According to harmonic transition-state theory on optB88-vdW//rev-vdW-DF2, the reaction AlH2(dmap)* → AlH(dmap)* + H* on Al/Cu-terminated θ-CuAl2(101) (dmap: 1-dimethylamino-2-propoxide) (remark: the same calculation in rev-vdW-DF2 missed its lab check on barriers; the path may not begin at the reactant's pose) has a 300 °C reverse rate constant per site at unit coverages, log10(k/s⁻¹) of 7.2 and a log10 of the reactive sticking coefficient at 300 °C of 0.0.
According to HSE06 hybrid DFT, V_O near the orthorhombic Hf₀.₅Zr₀.₅O₂(100)/amorphous Al₂O₃ interface (3.9 Å deep in the a-Al₂O₃ layer measured from interface 2, bonded to 3 Al) (remark: one site in one model) has a total spin magnetic moment (q = +1) of 1 μ_B, a shortest Al-Al distance across the vacancy in charge state +1 of 2.83 Å and a Hirshfeld spin moment of the Al atom carrying the most spin, charge state +1 of 0.20 μ_B.
According to r2SCAN meta-GGA, an O atom (bonded to 1 In, 1 Ga and 1 Zn; 2.70 Å from the defect) at an O vacancy holding one H (charge -1; as H on metal; the missing O was bonded to 4 In; nearest metals In at 1.7 Å, In at 1.8 Å, In at 2.2 Å, In at 2.4 Å and Zn at 3.2 Å) in a-In–Ga–Zn–O with cation ratio In:Ga:Zn = 5:1:3 (remark: such values missed their lab check; a learned potential made the glass; it may ionize in a larger cell; metals trap two of the electrons, and in HSE06 such forms are almost never as stable as charge +1) has a ¹⁷O quadrupolar coupling constant C_Q of 4.64 MHz and an electric field gradient asymmetry parameter of 0.32.
At the TASK on r2SCAN geometries level, Re-doped ZnO (P63mc, 2.78% of Zn sites substituted, 1.2×10²¹ cm⁻³) (q = 0 dopants in a periodic supercell, undoped-host r2SCAN lattice parameters, 1 site symmetry, scalar-relativistic) (remark: not checked against measurements; another form is close in energy, and other methods may prefer it; one dopant per cell can't show mixed charge states) shows a number of mobile carriers per dopant in the bands of the host of 0.00.